Task: estimate the HISS result for H_i point defect near the interface of a-HfO2 on a-In2O3 (0.9 Å from interface 2 in a-HfO2, bonded to 1 O for q = +1 and to 2 In for q = -1) (remark: one site in one model; one charge is only metastable; not converged with the cell's size; the same calculation in HSE06 missed its lab check).
Answer: Fermi level above the amorphous In2O3 VBM at which charge states +1 and -1 have equal formation energy 4.53 eV